DFT (r2SCAN) gives CoSi<sub>2</sub> (space group No. 225) (CaF2 prototype, tensile axis ∥ [210], all other σ<sub>ij</sub> = 0) (remark: not checked against measurements; in r2SCAN an instability sets in before the peak) an engineering tensile strain at the peak stress of 35 %.